{"compound": "amorphous SiO2 with 4.1 OH per 100 Å² of surface", "system": "reaction [C2H3O2]* + Hf(NEtMe)4 → NEtMe* + [C2H3O2]Hf(NEtMe)3 (Hf(NEtMe)4 = tetrakis(ethylmethylamido)hafnium) at a full inhibitor layer of acetic acid (bound by AcOH + OH* → C2H3O2* + H2O; 3.4 per nm²), supercell area of 1.45 nm²", "method": "optB88-vdW//r2SCAN+rVV10", "remark": "not checked against measurements; an unconfirmed saddle; one patch of a glass that a learned potential made; the slab has a lower form", "ETS relative to the separated reactants [eV]": -0.61, "activation energy Ea referenced to the adsorbed state [eV]": 0.69}